Simulation summary

DFT-PBEsol gives the (100) surface of Tl2FeGeTe4 (I-42m) (8.2 Å film) a theoretical VBM–CBM gap of 0.29 eV. HSE06@PBE gives rhombohedral InAlO$_{3}$ (R3m) a theoretical VBM–CBM gap of 3.86 eV. PBE+D3 gives the (100) surface of α-PbO2-type GeO2 (Pbcn) (8.8 Å film) a theoretical VBM–CBM gap of 1.62 eV. Experiment gives bulk GeO2 (amorphous) an optical gap of 5.63 eV. HSE06@PBE predicts that monoclinic gallium orthoniobate (GaNbO$_{4}$) (C2/m) has a theoretical VBM–CBM gap of 5.59 eV. DFT (LDA) predicts that tetragonal CoPtSi$_{4}$ (P4/mmm) has a theoretical VBM–CBM gap of 0.00 eV. HSE06+D3(BJ) predicts that monoclinic Si$_{3}$GeO$_{8}$ (C2) has a theoretical VBM–CBM gap of 6.84 eV. DFT-PBEsol predicts that monoclinic Mo$_{2}$RuIrO$_{8}$ (P2/m) has a theoretical VBM–CBM gap of 0.00 eV. PBEsol+SOC gives hexagonal RuPt (P$\bar{6}$m2) a theoretical VBM–CBM gap of 0.00 eV. B3LYP gives rh-indium sesquioxide a theoretical VBM–CBM gap of 2.76 eV. In experiments on it, the band gap is 3.0 eV (corundum type, approximate). HSE06@PBE predicts that the (010) facet of orthorhombic MgCdSe$_{2}$ (Pmn2$_{1}$) (thickness t = 8.5 Å) has a theoretical VBM–CBM gap of 2.98 eV. HSE06@PBE predicts that the (11$\bar{2}$0) facet of trigonal CdHgBeTe$_{3}$ (P3m1) (thickness t = 6.7 Å) has a theoretical VBM–CBM gap of 1.98 eV. DFT-HSE06 gives trigonal SnSi$_{3}$ (P3m1) a theoretical VBM–CBM gap of 0.48 eV.